Computed values

Compound & Space group & Functional & Calculated band gap Eg [eV] \\
\hline
C7H13Cl2N & P2_12_12_1 & rVV10 & 4.67 \\
GaAl3N3Sb & Cm & HISS & 0.00 \\